Computed values

Crystal  Symmetry  System  Functional  K0 [GPa]  measured
ordered KTa₀.₅Nb₀.₅O₃  P4/mmm, no. 123  -  DFT (PBEsol)  197  -
TiSiC₂  P6₃mc, no. 186  -  MACE-MPA-0 (machine-learned potential)  167  -
FeMoPPb  Pm, no. 6  -  PET-OMat-S (machine-learned potential)  90  -
ordered Na₀.₅Li₀.₅BiO₃  R3, no. 146  -  MACE-MPA-0 (machine-learned potential)  44  -
half-Heusler YPdBi  -  -  DFT-LDA  94  -
BaYO₃  Imma, no. 74  -  SevenNet-l3i5 (machine-learned potential)  94  -
Cd₆S₅Se  P3m1, no. 156  -  PET-MAD-S 1.6+D3(BJ) (machine-learned potential)  60  -
Fe₃CoNi₂  P3m1, no. 156  -  PET-OMat-S (machine-learned potential)  63  -
ScCrInC  P6̄m2, no. 187  -  PET-OMat-S (machine-learned potential)  94  -
Ga5P4As  Imm2  on the lattice of Al5P4As  GFN1-xTB (tight binding)  88  -
B1 InP  -  -  SevenNet-l3i5 (machine-learned potential)  75  bulk modulus 130 GPa (6-coordinate, high-pressure phase)
Al₃PSb₂  P3m1, no. 156  in the Al₃AsSb₂ lattice  DFT (PBEsol)  52  -
Cs₃Bi  Fm3̄m, no. 225  external pressure of 2 GPa  PBE+D3(BJ)  19  -
Nb₄BPTe₂  P3̄m1, no. 164  -  SevenNet-l3i5 (machine-learned potential)  131  -
HfCoPtSi₂  I4̄m2, no. 119  -  SevenNet-0 (machine-learned potential)  218  -
TiWCo₃Al₃  R3̄m, no. 166  -  MACE-MPA-0 (machine-learned potential)  160  -
Al3NPAs  P3m1  -  DFT (r2SCAN)  99  -
Nb₂TiVO₈  C2/m, no. 12  -  PET-OMat-S (machine-learned potential)  187  -
Te  Pm-3m  -  PBE+D3(BJ)  57  Te (P3121): bulk modulus 24 GPa
rock salt PbSe  Fm3̄m, no. 225  -  DFT (PBE)  47  bulk modulus 50 GPa
RbMnSb  P4/nmm, no. 129  -  PET-OMat-S (machine-learned potential)  17  -
GaNi3  Pm-3m  -  SevenNet-l3i5 (machine-learned potential)  188  -
TlAlPAs  P3m1, no. 156  -  PET-OMat-S (machine-learned potential)  56  -
Ti2N2O  Cmc21  -  DFT (r2SCAN)  96  -